Formula  Symmetry  Functional  net magnetic moment μ [μB per atom]
Cu$_{3}$Ti$_{2}$  P4/nmm  r2SCAN  0.08